r²SCAN run on IrSn4 (P3121), (10-11) surface, ending in Sn (out of 4 Sn) over Sn and, on the other side, ending in 3 Sn (out of 4 Sn) over Sn finished: mean surface energy γ = 0.71 J m⁻², average of the principal surface stresses (mean of both faces, tension positive) = 1.5 N/m
r²SCAN run on tetragonal AuPt3Si4Sr2 (P-4m2), (101) slab, outermost layer AuSi, subsurface PtSi and, on the other side, outermost layer 2 Sr, subsurface PtSi finished: mean surface energy γ = 1.15 J m⁻², average of the principal surface stresses (mean of both faces, tension positive) = 1.4 N/m
r²SCAN run on tetragonal GeMnNi6 (P4/mmm), (100) slab, outermost layer NiGe, subsurface 2 Ni and, on the other side, outermost layer 2 Ni, subsurface MnNi finished: mean surface energy γ = 2.14 J m⁻², average of the principal surface stresses (mean of both faces, tension positive) = 1.9 N/m
r²SCAN run on thiospinel CuS4V2, (110) slab, outermost layer CuVS2, subsurface S and, on the other side, outermost layer S, subsurface V finished: mean surface energy γ = 0.67 J m⁻², average of the principal surface stresses (mean of both faces, tension positive) = 0.8 N/m
r2SCAN+rVV10 run on Bi2AlSe2BrCl4 (P-1), (101) surface, ending in half a plane of Br over Cl finished: mean surface energy γ = 0.18 J m⁻², average of the principal surface stresses (mean of both faces, tension positive) = 0.1 N/m
r²SCAN run on hexagonal CuSiY (P6_3/mmc), (10-10) slab, outermost layer 2 Y, subsurface CuSi and, on the other side, outermost layer CuSi, subsurface CuSi finished: mean surface energy γ = 1.96 J m⁻², average of the principal surface stresses (mean of both faces, tension positive) = 1.1 N/m
r²SCAN run on tetragonal AlFe4Si3 (P4/mmm), (100) slab, outermost layer Fe2AlSi, subsurface Fe2Si2 and, on the other side, outermost layer Fe2Si2, subsurface Fe2AlSi finished: mean surface energy γ = 2.42 J m⁻², average of the principal surface stresses (mean of both faces, tension positive) = 3.7 N/m
r²SCAN run on MgNi2O4 (I41/amd), (110) surface, ending in 2 O over 2 Ni and, on the other side, ending in Mg over 2 O finished: mean surface energy γ = 1.24 J m⁻², average of the principal surface stresses (mean of both faces, tension positive) = 3.0 N/m